Calculations on Ir2CoPt (P4mm) (spins up-down-up-down) with WC yield a DOS within ~0.4 eV of E_F of 1.383 states/eV per atom and a largest single-site spin moment (m_max) of 0.791 μB.
Calculations on Au2Sn3Pb (Pn-3m) with SCAN+rVV10 (remark: doubtful) yield a DOS within ~0.4 eV of E_F of 0.541 states/eV per atom.
Calculations on PtMoO4 (P2/c) (on the lattice of NiMoO4) with mTASK yield a DOS within ~0.4 eV of E_F of 0.185 states/eV per atom.
With LDA, we obtain for Ta5S8 (C2/m) (at 3 GPa) a DOS within ~0.4 eV of E_F of 0.355 states/eV per atom.
With r²SCAN, we obtain for Ti6C3S2 (C2/m) (+1% biaxial strain in the (100) plane) a DOS within ~0.4 eV of E_F of 0.500 states/eV per atom, a ΔE vs. the undeformed cell of 2.343 meV atom⁻¹ and a mean in-plane normal stress in the tension-positive convention of 2.826 GPa.
With r2SCAN+rVV10, we obtain for Y8Fe2InGa5 (I4/mmm) a DOS within ~0.4 eV of E_F of 0.691 states/eV per atom, a degree of spin polarisation around E_F of -27.87 % and a largest single-site spin moment (m_max) of 2.683 μB.
Calculations on ScTi2Cr3 (P4/mmm) (+3.6% biaxial strain in the (001) plane, other dimensions held) with GGA-PBEsol (remark: doubtful) yield a DOS within ~0.4 eV of E_F of 1.214 states/eV per atom, a largest single-site spin moment (m_max) of 2.713 μB, a ΔE vs. the undeformed cell of 29.19 meV atom⁻¹ and a mean in-plane normal stress in the tension-positive convention of 8.494 GPa.
Calculations on Mg8Ag6AlSn (I4/mmm) with r2SCAN+SOC yield a DOS within ~0.4 eV of E_F of 0.289 states/eV per atom.
With MS2, we obtain for FeZn6 (Fm-3m) (no spin) a DOS within ~0.4 eV of E_F of 0.432 states/eV per atom and a total energy with respect to the ferromagnetically initialised solution of 155.5 meV per Fe atom.
With rev-vdW-DF2, we obtain for Ge5Se6 (R-3m) (on the lattice of Ge5Te6) a DOS within ~0.4 eV of E_F of 0.489 states/eV per atom.
Calculations on IrSn (R-3m) with MS-B86bl yield a DOS within ~0.4 eV of E_F of 0.592 states/eV per atom.
Calculations on Cu2Ni2Al5Si3 (Fmm2) with r²SCAN (remark: doubtful) yield a DOS within ~0.4 eV of E_F of 0.265 states/eV per atom.
With HISS, we obtain for Nb2Mn2FeAl (Cmcm) a DOS within ~0.4 eV of E_F of 0.482 states/eV per atom, a degree of spin polarisation around E_F of 17.88 % and a largest single-site spin moment (m_max) of 3.413 μB.
With vdW-DF-C09, we obtain for CoAlSn (Pnma) a DOS within ~0.4 eV of E_F of 0.569 states/eV per atom.
Calculations on Mn2ZrCSi (Cmcm) (spins ferromagnetic) with r²SCAN yield a DOS within ~0.4 eV of E_F of 0.548 states/eV per atom, a degree of spin polarisation around E_F of 12.85 % and a largest single-site spin moment (m_max) of 1.898 μB.
With GGA-PBEsol, we obtain for Pt3Cd7 (Im-3m) a DOS within ~0.4 eV of E_F of 0.385 states/eV per atom.